DFT results

## monoclinic ordered WS$_{1.5}$Se$_{0.5}$ (space group P2$_1$/m)
rev-vdW-DF2 results
unit-cell parameter a: 5.542 angstrom
unit-cell parameter b: 3.203 angstrom
lattice parameter c: 12.64 angstrom
density: 8.037 g/cm³
average nearest-neighbor distance: 2.436 angstrom
conventional-cell β: 90.44 deg

## tetragonal Ca$_2$GeIr$_2$Si (space group P4mm), neutral Ca vacancy defect (14-fold site), supercell size: 24 atoms
DFT-r2SCAN results
DOS within ~0.4 eV of E$_F$: 0.427 states/eV per atom